{"formula": "COS(ads) on clean Ir(111)", "case": "molecular adsorption, coverage 0.98 nm⁻²", "xc": "r2SCAN+rVV10", "remark": "at best metastable, as a reacted form is lower in r2SCAN+rVV10", "shortest bond from adsorbate O to surface Ir [Å]": 2.26, "shortest bond from adsorbate C to surface Ir [Å]": 1.99, "largest change in S-C bond length on adsorption [Å]": 0.113, "largest change in C-O bond length on adsorption [Å]": 0.065}
{"formula": "gas-phase dissociative ionization e⁻ + TiCl3(StBu) → TiCl2(StBu)⁺ + Cl + 2 e⁻", "xc": "ωB97M-V//ωB97X-D3(BJ)", "remark": "not checked against measurements", "thermochemical reaction threshold ΔE(0 K) [eV]": 11.41}
{"formula": "BuNH2 adsorbed on amorphous SiO2 with 2.1 OSiMe3 and 2.1 OH per nm²", "case": "molecular adsorption, coverage 0.69 nm⁻²", "xc": "rev-vdW-DF2//r2SCAN+rVV10", "remark": "not checked against measurements; distant slab atoms move, so it may depend on the cell's size; one small patch, and a learned potential made the glass; the surface is metastable, as it has a lower form", "adsorption energy (negative if bound) [eV]": -0.93}
{"formula": "isolated neutral N–Pb atom pair", "case": "lowest-energy state found, with respect to the isolated atoms", "xc": "scalar-relativistic r2SCAN", "remark": "not checked against measurements; lacks spin-orbit coupling, which matters here", "interatomic potential energy U(r) at r = 0.8 Å [eV]": 183.5, "interatomic potential energy U(r) at r = 0.9 Å [eV]": 113.7, "interatomic potential energy U(r) at r = 1 Å [eV]": 71.00, "interatomic potential energy U(r) at r = 1.1 Å [eV]": 43.79, "interatomic potential energy U(r) at r = 1.2 Å [eV]": 26.21, "interatomic potential energy U(r) at r = 1.3 Å [eV]": 14.86}
{"formula": "amorphous Si3N4 with 4.3 NH2 and 4.3 NH per nm²", "case": "reaction N-H* + MoCl5 → N-MoCl4* + HCl at a full inhibitor layer of methanesulfonic acid (bound by MeSO3H + NH2* → CH3SO3* + NH3; 3.4 per nm²), less one molecule per cell,, 1.16 nm² cell", "xc": "HSE06-D3(BJ)//r2SCAN+rVV10", "remark": "not checked against measurements; its edge-sharing tetrahedra may be unusually reactive; one patch of a glass that a learned potential made; the slab has a lower form", "ETS − E(separated reactants) [eV]": -0.69, "barrier height measured from the adsorbed state [eV]": 0.50, "change in transition-state energy on inhibition, inhibited minus uninhibited, most favourable site on each surface [eV]": 0.57, "reaction energy from the separated reactants to the adsorbed products [eV]": -1.21, "net reaction energy with reactants and products at infinite separation [eV]": 0.10}
{"formula": "clean (111) surface of copper", "case": "reaction [C4H9S]* + Hf(OiPr)4 → OiPr* + [C4H9S]Hf(OiPr)3* (Hf(OiPr)4 = tetraisopropoxohafnium) at a full inhibitor layer of butanethiol (bound by BuSH → C4H9S* + ½ H2; 6.1 per nm²), supercell area of 1.48 nm²", "xc": "rev-vdW-DF2//r2SCAN+rVV10", "remark": "not checked against measurements; a product has no bond to the surface, and might desorb; a surface atom is drawn up, over an unknown barrier", "reaction energy from the separated reactants to the adsorbed products [eV]": 1.98}
{"formula": "Rh", "sg": "Fm-3m", "case": "free-standing 0.27 nm thick (110) film, 2 atomic layers, 300 K, current along [1-10]", "xc": "RPBE on rescaled r2SCAN geometries", "remark": "not checked against measurements", "width-normalized ballistic conductance [G₀/nm]": 6.93, "area-normalized ballistic conductance [×10¹⁵ S/m²]": 1.97, "ballistic conductance per area normalized to the bulk value": 0.872, "relative conductivity σ/σ_bulk (constant-τ approximation, same τ for both)": 0.841}
{"formula": "Hf(OEt)4 adsorbed on Si(100)-(2×1), with one H on each dimer atom", "case": "molecular adsorption, coverage 0.42 nm⁻²", "xc": "r2SCAN+rVV10", "E_def,surf [eV]": 0.02, "deformation energy of the adsorbate [eV]": 0.05, "E_int between the deformed adsorbate and surface [eV]": -0.72, "nonlocal vdW term of the adsorption energy [eV]": -0.53}